Simulation summary

Formula; Space group; Case; Theory; Remark; Result
substitutional S at the N dangling-bond site (two Si neighbours) close to the Si3N4/GaN polar-face interfaces; -; amorphous Si3N4 on GaN(000-1) (N face), interface no. 2, 2.5 Å from the interface into the Si3N4; hybrid DFT (HSE06); one site in one model; "net magnetic moment (spin only) in charge state 0 0.00 μ_B; nearest-neighbor distance of the S atom, to Si, charge state 0 2.031 Å; IAO charge of the S atom, charge state 0 -0.64 e"
Rh; Fm-3m, #225; unsupported 1.21-nm-thick nanosheet with (110) faces, made, slab of 9 atomic layers, ordered N adlayer (9.8 atoms/nm²) on the top surface; DFT (r2SCAN); "magnetic here, unlike the bulk, perhaps spuriously; functionals differ widely on its moments"; "largest atomic moment, m_max 0.79 μ_B; lowest signed atom-resolved magnetic moment (positive along the largest moment) -0.26 μ_B; summed site magnetic moments Σm_i per 10-atom cell 0.65 μ_B"
Al3Ru2; I4/mmm, #139; unsupported nanowire of diameter 0.63 nm with its axis along [110], made, wire stoichiometry Al6Ru4, 10 atoms in the 1D unit cell; DFT (r2SCAN); magnetic here, unlike the bulk, perhaps spuriously; "largest atomic moment, m_max 0.47 μ_B; lowest signed atom-resolved magnetic moment (positive along the largest moment) -0.01 μ_B; summed site magnetic moments Σm_i per 10-atom cell 1.84 μ_B"
Si-terminated C49-TiSi2(021) with subsurface interstitial N; -; axes a < c < b, 1.2 N atoms/nm², most stable site 2.37 to 4.73 Å deep; RPBE on rescaled rev-vdW-DF2 geometries; "the same calculation in rev-vdW-DF2 missed its lab check on pure metals; the real surface would probably be partly covered by its own adatoms"; "nitrogen absorption energy (gas reference: NH3 minus 3/2 H2, negative for exothermic uptake) 2.15 eV; relative energy (on-surface nitrogen taken as zero) 2.16 eV"
zinc-blende GaP; F-43m; Ag on Ga's site, in its lowest form at each charge; DD-r2SCAN; not checked against measurements; "relaxation volume in charge state -2 with the Fermi level at the valence band maximum 5.3 Å^3; relaxation volume for q = -2, EF at the CBM 11.0 Å^3; slope of defect formation energy vs. (001) biaxial tensile strain, charge state -2, Fermi level at VBM -34 meV/%; rate of change of formation energy with axial tensile strain, stress applied along [110] only, charge -2, electron chemical potential at the valence band maximum -17 meV/%"
reactant complex (RC) of the oxidative addition RhH(CO)3(g) + H2S(g) → RhH2(SH)(CO)3(g); -; multiplicity: singlet; ωB97M-V//ωB97X-D3(BJ); not checked against measurements; H − H(separated reactants) at 298 K -23.0 kJ mol⁻¹
CH2CCHNH2 on the θ-CuAl2(101) surface terminated by Al and Cu; -; -; detailed balance with unit sticking on RPBE//rev-vdW-DF2; the same calculation in rev-vdW-DF2 missed its lab check on binding energies; "log10 of the desorption rate constant in s⁻¹ at 200 °C 7.8; log10 of the desorption rate constant in s⁻¹ at 300 °C 9.7; log10 of the desorption rate constant in s⁻¹ at 400 °C 11.1"
wurtzite ZnO; -; Cr replacing Zn (Cr_Zn), q = +1, S = 3/2, without phonon–carrier scattering, orientational average; PBEsol (partly with r2SCAN force constants) + T-matrix and Boltzmann transport; "the same calculation in r2SCAN missed its lab check on dopants that give free carriers; the defect's scattering is probably a little low; leaves out scattering by the defect's spin or reorientation; the force constants are rough; sensitive to a small gap between the defect's levels"; "300 K lattice thermal conductivity at a defect density of 1E17 cm-3 46.3 W/(m·K); κ_lat(300 K) at a defect concentration of 1×10¹⁸ cm⁻³ 46.0 W/(m·K); κL at 300 K with 1 × 10¹⁹ defects/cm³ 42.7 W/(m·K); lattice thermal conductivity at 300 K for a defect concentration of 1 × 10²⁰ cm⁻³ 28.8 W/(m·K); lattice thermal conductivity (LTC) with 1 × 10^21 defects/cm^3 at T = 300 K 11.1 W/(m·K)"